DFT results

DSH run on tetragonal BVO4 [I4_1/amd], in the BTaO4 lattice finished: calculated minimum direct energy gap = 2.213 eV
PBEsol run on antiperovskite HgMn3N [Pm-3m] (remark: not the ground state) finished: softest optical mode frequency at q = 0 (negative if unstable) = 145.0 cm^-1
HSEsol run on tetragonal Ru2NiPt [P4/mmm] finished: calculated bandgap energy = 0.00 eV
HISS run on monoclinic VYOSe2 [C2/m] finished: cell volume per atom = 18.0 A^3/atom